{"formula": "InGaZnO₄ in the amorphous phase", "case": "In atom (neighbours O at 1.99, 2.02, 2.07 and 2.23 Å; nearest metal Zn at 2.97 Å; 2.47 Å from the defect) at an O vacancy (charge +2; the missing O was bonded to 1 In, 1 Ga and 1 Zn; nearest metals Ga at 2.1 Å, Zn at 2.1 Å, In at 2.5 Å, Ga at 3.0 Å and Zn at 3.4 Å)", "xc": "LAK ΔSCF on r2SCAN geometries", "remark": "not checked against measurements; a learned potential made the glass; without the cell's charged background, about 0.2 eV higher per unit of positive charge", "XPS chemical shift ΔE_b of the In 3d level relative to its mean in the defect-free film [eV]": 0.21}
{"formula": "amorphous In-Zn oxide (In:Zn = 1:1)", "case": "In atom (neighbours O at 2.09, 2.14, 2.14, 2.18, 2.34 and 2.48 Å; nearest metal Zn at 2.98 Å), defect-free, quenched sample 2", "xc": "LAK ΔSCF on r2SCAN geometries", "remark": "not checked against measurements; a learned potential made the glass", "XPS chemical shift ΔE_b of the In 3d level relative to its mean in the defect-free film [eV]": -0.23}
{"formula": "amorphous indium gallium zinc oxide with an atomic ratio of In:Ga:Zn = 4:2:3", "case": "In atom (neighbours O at 2.10, 2.19, 2.28, 2.32 and 2.42 Å; H at 1.77 Å; nearest metal Ga at 3.10 Å; 1.77 Å from the defect) at interstitial H (charge -1; as H on metal; nearest metals In at 1.8 Å, In at 2.2 Å, Zn at 2.4 Å, In at 2.5 Å and In at 3.1 Å)", "xc": "LAK ΔSCF on r2SCAN geometries", "remark": "not checked against measurements; a learned potential made the glass; usually not the lowest form at this charge; without the cell's charged background, about 0.2 eV higher per unit of positive charge", "XPS chemical shift ΔE_b of the In 3d level relative to its mean in the defect-free film [eV]": 0.24}
{"formula": "a-SiO₂/a-InGaZnO₄ stack", "case": "In atom (bonded to 5 O at 1.98 to 2.43 Å; 3.3 Å from the defect's centre; 0.7 Å into the amorphous SiO2 from the interface) at an O vacancy (charge 0; 1.3 Å into the amorphous InGaZnO4 from the interface) in a stack", "xc": "r2SCAN ΔSCF on HSE06 geometries", "remark": "atoms' shifts narrowly missed their lab check; one small model of the interface; includes a wider rearrangement of the stack", "In 3d core-level shift relative to the same atom in the defect-free structure [eV]": 0.50}
{"formula": "amorphous In-Ga-Zn oxide (In:Ga:Zn = 10:1:1)", "case": "In atom (neighbours O at 2.08, 2.12, 2.18 and 2.31 Å; H at 1.80 Å; nearest metal In at 3.17 Å; 1.8 Å from the defect) at an O vacancy holding one H (charge -1; as H on metal; the missing O was bonded to 4 In; nearest metals In at 2.2 Å, In at 2.4 Å, In at 2.5 Å, In at 2.6 Å and In at 2.6 Å)", "xc": "LAK ΔSCF on r2SCAN geometries", "remark": "not checked against measurements; a learned potential made the glass; it may ionize in a larger cell; metals trap two of the electrons, and in HSE06 such forms are almost never as stable as charge +1; without the cell's charged background, about 0.2 eV higher per unit of positive charge", "XPS chemical shift ΔE_b of the In 3d level relative to its mean in the defect-free film [eV]": 0.21}
{"formula": "amorphous indium gallium zinc oxide with an atomic ratio of In:Ga:Zn = 4:1:1", "case": "In atom (with a share of the trapped electrons; neighbours O at 2.08, 2.15 and 2.16 Å; nearest metal Zn at 2.74 Å; 1.78 Å from the defect) at an O vacancy holding one H (charge -1; as H on metal; the missing O was bonded to 1 In and 2 Ga; nearest metals Zn at 1.7 Å, In at 1.8 Å, In at 2.3 Å, In at 2.4 Å and Ga at 3.5 Å)", "xc": "LAK ΔSCF on r2SCAN geometries", "remark": "not checked against measurements; a learned potential made the glass; metals trap two of the electrons, and in HSE06 such forms are almost never as stable as charge +1; without the cell's charged background, about 0.2 eV higher per unit of positive charge", "XPS chemical shift ΔE_b of the In 3d level relative to its mean in the defect-free film [eV]": 0.08}
{"formula": "In₂O₃ in the amorphous phase", "case": "In atom (neighbours O at 2.09, 2.12, 2.20 and 2.20 Å; H at 1.73 Å; nearest metal In at 3.07 Å; 1.73 Å from the defect) at interstitial H (charge -1; as H on metal; nearest metals In at 1.7 Å, In at 2.0 Å, In at 3.0 Å, In at 3.1 Å and In at 3.1 Å)", "xc": "r2SCAN ΔSCF", "remark": "not checked against measurements; a learned potential made the glass; usually not the lowest form at this charge; includes a lasting rearrangement of the glass; without the cell's charged background, about 0.2 eV higher per unit of positive charge", "XPS chemical shift ΔE_b of the In 3d level relative to its mean in the defect-free film [eV]": 0.23}
{"formula": "amorphous HfO2 on amorphous In3GaZn2O8", "case": "In atom (bonded to 5 O at 2.06 to 2.16 Å; 2.6 Å from the defect's centre; 3.2 Å into the amorphous In3GaZn2O8 from the interface) at N on O's site with added H (charge +2; 1.6 Å into the amorphous In3GaZn2O8 from the interface) in a stack", "xc": "r2SCAN ΔSCF on HSE06 geometries", "remark": "atoms' shifts narrowly missed their lab check; one small model of the interface; includes a wider rearrangement of the stack; a lower structure may be missing", "In 3d core-level shift relative to the same atom in the defect-free structure [eV]": 0.53}
{"formula": "a-In-Zn-O (cation ratio In:Zn = 5:1)", "case": "In atom (neighbours O at 2.08, 2.13, 2.15, 2.18 and 2.21 Å; H at 1.89 Å; nearest metal Zn at 3.13 Å; 1.89 Å from the defect) at an O vacancy holding one H (charge +1; as H on metal; the missing O was bonded to 4 In; nearest metals In at 2.2 Å, In at 2.3 Å, In at 2.5 Å, In at 2.7 Å and Zn at 2.9 Å)", "xc": "LAK ΔSCF on r2SCAN geometries", "remark": "not checked against measurements; a learned potential made the glass; without the cell's charged background, about 0.2 eV higher per unit of positive charge", "XPS chemical shift ΔE_b of the In 3d level relative to its mean in the defect-free film [eV]": -0.28}
{"formula": "amorphous indium gallium zinc oxide with an atomic ratio of In:Ga:Zn = 3:1:1", "case": "In atom (neighbours O at 2.07, 2.10, 2.11, 2.11 and 2.22 Å; nearest metal Ga at 3.18 Å), quenched structure 2, no defects", "xc": "r2SCAN ΔSCF", "remark": "not checked against measurements; a learned potential made the glass", "XPS chemical shift ΔE_b of the In 3d level relative to its mean in the defect-free film [eV]": -0.05}
{"formula": "amorphous indium gallium zinc oxide with an atomic ratio of In:Ga:Zn = 2:2:1", "case": "In atom (with a share of the trapped electrons; neighbours O at 2.14, 2.19, 2.25 and 2.64 Å; nearest metal Zn at 2.62 Å; 3.21 Å from the defect) at interstitial H (charge -1; as a hydroxyl; nearest metals In at 2.6 Å, In at 2.8 Å, In at 2.9 Å, Ga at 3.0 Å and In at 3.1 Å)", "xc": "HSE06 ΔSCF on r2SCAN geometries", "remark": "not checked against measurements; a learned potential made the glass; the structure isn't a minimum in HSE06; metals trap two of the electrons, and in HSE06 such forms are almost never as stable as charge +1; includes a lasting rearrangement of the glass; without the cell's charged background, about 0.2 eV higher per unit of positive charge", "XPS chemical shift ΔE_b of the In 3d level relative to its mean in the defect-free film [eV]": -0.33}
{"formula": "amorphous indium gallium zinc oxide with an atomic ratio of In:Ga:Zn = 2:1:1", "case": "In atom (neighbours O at 2.13, 2.20, 2.22, 2.33 and 2.34 Å; H at 1.75 Å; nearest metal Zn at 3.03 Å; 1.75 Å from the defect) at interstitial H (charge -1; as H on metal; nearest metals In at 1.8 Å, Ga at 2.6 Å, Zn at 2.7 Å, Zn at 2.7 Å and In at 2.7 Å)", "xc": "HSE06 ΔSCF on r2SCAN geometries", "remark": "not checked against measurements; a learned potential made the glass; usually not the lowest form at this charge; includes a lasting rearrangement of the glass; without the cell's charged background, about 0.2 eV higher per unit of positive charge", "XPS chemical shift ΔE_b of the In 3d level relative to its mean in the defect-free film [eV]": -0.32}
{"formula": "amorphous In-Ga oxide (In:Ga = 1:1)", "case": "In atom (with a share of the trapped electrons; neighbours O at 2.13, 2.14, 2.16, 2.31 and 2.61 Å; nearest metal In at 2.96 Å; 3.09 Å from the defect) at interstitial H (charge -1; as a hydroxyl; nearest metals In at 2.4 Å, In at 2.5 Å, Ga at 2.8 Å, In at 2.9 Å and In at 3.0 Å)", "xc": "LAK ΔSCF on r2SCAN geometries", "remark": "not checked against measurements; a learned potential made the glass; it may ionize in a larger cell; metals trap two of the electrons, and in HSE06 such forms are almost never as stable as charge +1; includes a lasting rearrangement of the glass; without the cell's charged background, about 0.2 eV higher per unit of positive charge", "XPS chemical shift ΔE_b of the In 3d level relative to its mean in the defect-free film [eV]": -0.67}
{"formula": "amorphous In-Ga oxide (In:Ga = 3:1)", "case": "In atom (neighbours O at 2.09, 2.13, 2.16, 2.17 and 2.35 Å; H at 1.90 Å; nearest metal In at 3.05 Å; 1.9 Å from the defect) at interstitial H (charge -1; as H on metal; nearest metals In at 1.9 Å, In at 2.0 Å, In at 3.2 Å, In at 3.4 Å and In at 3.5 Å)", "xc": "LAK ΔSCF on r2SCAN geometries", "remark": "not checked against measurements; a learned potential made the glass; usually not the lowest form at this charge; without the cell's charged background, about 0.2 eV higher per unit of positive charge", "XPS chemical shift ΔE_b of the In 3d level relative to its mean in the defect-free film [eV]": -0.37}